We ran DFT (r2SCAN) on WUB4 (Pbam, No. 55) and found that its stiffness matrix element C44 is 233 GPa, its stiffness matrix element C55 is 235 GPa and its stiffness matrix element C66 is 243 GPa.